First-principles data

We ran LDA on L11-ordered CuAu (remark: doubtful: it includes the strain energy of another functional's geometry) and found that its relative energy vs. the I41/amd polymorph is 59.95 meV/atom.
When VYO4 in Cmcm is calculated with GGA-PBEsol, the relative energy vs. the I41/amd polymorph is 94.08 meV/atom.